With DFT-r2SCAN, we obtain for Ni2W (space group Immm, no. 71) a DOS near E_F (about ±0.2 eV) of 0.562 states/eV per atom and a mean Fermi speed of 4.402 10⁵ m/s. With DFT-r2SCAN, we obtain for HgZn2Te3 (space group C2) (remark: doubtful) a hole eff. mass (directional harmonic avg.) of 0.380 mₑ. With DFT-PBEsol, we obtain for CoTe5 (space group P2/m) (at 2 GPa) a lowest zone-center optical phonon frequency (negative if imaginary) of -58.19 cm⁻¹. Calculations on In2AuAg (space group P4/mmm, no. 123) (under 10 GPa) with DFT-PBEsol (remark: doubtful) yield a mean Fermi speed of 10.37 10⁵ m/s.